Q: What does r2SCAN meta-GGA give for orthorhombic ScMn2GeC (Cmcm)?
A: The states at the Fermi level per eV per atom of its element (Sc 3d) is 0.23, the states at the Fermi level per eV per atom of its element (Mn 3d) is 0.54, the states at the Fermi level per eV per atom of its element (Ge 4s) is 0.018, the states at the Fermi level per eV per atom of its element (Ge 4p) is 0.17 and the states at the Fermi level per eV per atom of its element (C 2p) is 0.18.